monoclinic In₂LaNi₂ (space group C2/m), (401̄) surface plane, spin polarisation off
functional: r2SCAN+rVV10
surface energy γ: 1.16 J/m2